First-principles data

Ra2BaTiO5 in P4/mmm, no. 123
functional: r²SCAN
density: 7.56 g/cm³
cohesive energy: 5.68 eV/atom

Be4B6O12Te in I-43m, no. 217
functional: r²SCAN
calculated band gap: 6.84 eV

Pt8In2P in P4/mmm, no. 123
functional: r²SCAN
volume: 15.9 Å³ per atom

4H polytype of SiC containing 10^18.7 Al atoms/cm³ and 10^20 Sn atoms/cm³ as dopants after growth at 2175 °C in a 10^−1 bar hydrogen ambient with anion share 1
functional: VASP (PBEsol)
remark: hydrogen from H2 or its compound with the anion, whichever gives it the lower chemical potential
log10 of the holes per cm³: 17.99
log10 of the compensating charge per cm³: 14.94
supersaturation: 1.11 eV

HfO2: monoclinic HfO2 with 2 N added and 1 O removed, in charge state −2, structure 0c79f7
functional: our DFT code (PBEsol)
energy from the start: -1.53 eV

Ag3Mo2O8 in P-1, no. 2
functional: r²SCAN
density: 6.17 g/cm³
cohesive energy: 4.64 eV/atom

Cu2O, doped with 10^18 cm⁻³ K, grown at 700 °C with anion share 1
functional: VASP (PBEsol with hybrid band edges)
acceptor level: 0.145 eV

Co3BeGa2 in P-3m1
functional: PBE
formation energy: -0.26 eV per atom

Nb3NiSi3 in Immm
functional: r²SCAN
volume: 14.8 Å³ per atom

BiSbBr6 in R3, no. 146
functional: HSE06+D3
volume: 33.3 Å³ per atom

TlGeF7 in P2/m, no. 10
functional: r2SCAN+rVV10
volume: 13.0 Å³ per atom

BaBi2O6 in P-31m, face: (0 0 1)
functional: PET-OMat, on slabs that it relaxed and DFT didn't
mean surface energy of the equilibrium shape, from slabs that a learned potential alone relaxed: 0.60 J/m²
share of the equilibrium shape on its main form of face, from slabs that a learned potential alone relaxed: 41 %
flatness of the equilibrium shape, from slabs that a learned potential alone relaxed: 1.11
elongation of the equilibrium shape, from slabs that a learned potential alone relaxed: 1
sphericity of the equilibrium shape, from slabs that a learned potential alone relaxed: 0.94
share of the equilibrium shape on {001}, from slabs that a learned potential alone relaxed: 10 %

CsZrSnF7 in C2/m, no. 12
functional: the learned potential PET-MAD, at its own relaxed structure and not DFT's
volume in a learned potential, at its own relaxed structure: 18.13 Å³ per atom
formation energy in a learned potential, at its own relaxed structures: -3.401 eV per atom
energy above rivals in a learned potential, at its own relaxed structures: 9 meV per atom

DyRuSi in Pnma
functional: r²SCAN
density: 9.12 g/cm³
energy above competing phases: 7 meV/atom
states at Fermi level: 0.74 per eV per atom

HgSb2S4 in C2/m
functional: r2SCAN+rVV10
exfoliation energy: 20.1 meV/Å²
exfoliation energy without the dispersion term: 8.2 meV/Å²

Tl2HgSnTe4 in I-42m, no. 121
functional: r2SCAN+rVV10
formation energy: -0.29 eV per atom

Er2Ru2Pb in Cmmm, no. 65
functional: PBEsol
remark: 4f moments left out
net magnetic moment: 0.00 μB per atom

BP (dopant: Be, doping density: 10^19/cm³, growth: 1100 °C at anion share 0.5)
functional: HSE (25% exact exchange, 33% in cubic BN) defect energies in mass action
remark: in holes, at the solubility limit
log10 of the doping limit per cm³: 18.47

LaInSi in Imma, no. 74
functional: r²SCAN
formation energy: -0.67 eV per atom

In4PAs3 grown anion-first on InAs that is strained by −1%
functional: PBEsol
size of the barrier's strain: 0.143 %

PbCe2N2 in I4/mmm, no. 139, (101) face
functional: r²SCAN
remark: perhaps lowered by a distortion
surface energy: 0.74 J/m²

NaHf3Pd5 in I4mm, no. 107, (001) face, another cut
functional: r2SCAN+rVV10
surface energy: 0.82 J/m²

GaRh3Te6 in P-31m, no. 162
functional: r²SCAN
density: 7.99 g/cm³
energy above competing phases: 115 meV/atom
cohesive energy: 3.65 eV/atom
states at Fermi level: 0.37 per eV per atom

PdBi2 in P-3m1
functional: r²SCAN
net magnetic moment: 0.00 μB per atom